{"compound": "the reaction Ti(NH)Cl4* → Ti(NH)Cl3* + Cl* on N/Ti-terminated TiN(100)", "method": "rev-vdW-DF2", "Ti-Cl bond length in the transition state (breaking bond) [Å]": 3.79, "abs(ν_imag) at the TS, rigid slab [cm^-1]": 28, "net Bader charge on the adsorbate in the activated complex [e]": -1.47, "ΔE_ZPE‡ for the forward reaction [eV]": -0.01}
{"compound": "reaction Ti(N(CH3)2)2Cl2* → Ti(N(CH3)2)2Cl* + Cl* on Al-terminated Al3Ti(110)", "method": "rev-vdW-DF2", "Ti-Cl bond length in the transition state (breaking bond) [Å]": 3.40, "abs(ν_imag) at the TS, rigid slab [cm^-1]": 81, "net Bader charge on the adsorbate in the activated complex [e]": -1.90, "ΔE_ZPE‡ for the forward reaction [eV]": -0.03}